We ran TASK on Ca2ScTaO6 in Fm-3m and found that its mean electron effective mass is 0.60 m_e.

We ran r2SCAN meta-GGA on Ca4SbCl5 in Immm (remark: doubtful) and found that its mean electron effective mass is 0.47 m_e.

When ordered Cs0.5Rb0.5CaAs in P4mm is calculated with v2-sregTM, the mean electron effective mass is 0.25 m_e.

When LiHfRhPb in F-43m is calculated with DFT-LDA, the mean electron effective mass is 2.62 m_e.

When Cs3RbAu2P2 in Pm is calculated with rev-vdW-DF2, the mean electron effective mass is 0.39 m_e.

We ran MN15-L on KNaZn2As2 in P-3m1 and found that its mean electron effective mass is 0.11 m_e.

We ran DFT (PBEsol) on Be3HgZn2Te6 in P3m1 and found that its mean electron effective mass is 0.34 m_e.

When KPtO6I in P312 is calculated with r2SCAN meta-GGA (remark: doubtful), the mean electron effective mass is 2.61 m_e.

We ran r2SCAN meta-GGA on Ca2MgTeO6 in C2/m and found that its mean electron effective mass is 0.54 m_e.

We ran r2SCAN meta-GGA on PbB2Se2S2 in C2 and found that its mean electron effective mass is 0.88 m_e.

We ran TASK on ScIn5N6 in P-4m2 and found that its mean electron effective mass is 0.13 m_e.

When ordered Pb2BeS1.5Se1.5 in C2/m is calculated with WC, the mean electron effective mass is 0.23 m_e.